Simulation summary

According to r2SCAN, H at an interstitial site in amorphous In-Al-Zn oxide (In:Al:Zn = 3:1:2 at. ratio) (remark: a learned potential made the glass; the activation energy is too high, to judge by measurements on In-Ga-Zn oxides) has a standard deviation over samples of the long-range migration barrier from the deepest site (charge +1) of 0.15 eV.
At the HISS level, H at an interstitial site in amorphous In-Si oxide (In:Si = 5:1 at. ratio) (remark: a learned potential made the glass; the activation energy is too high, to judge by measurements on In-Ga-Zn oxides) shows a standard deviation over samples of the long-range migration barrier from the deepest site (charge +1) of 0.17 eV.